Simulation summary

## excess Rh atom in borophosphosilicate glass with B/Si = 3/14 and P/Si = 2/14, charge -1, mean over cells' lowest sites
r2SCAN meta-GGA results
remark: this method missed its lab check; the glass is a bond-switching model
d_NN of Rh: 2.04 Å

## Rh interstitial in a-SrTiO₃, charge -1, mean over cells' lowest sites
r2SCAN meta-GGA results
remark: this method missed its lab check; a learned potential made the glass
d_NN of Rh: 2.00 Å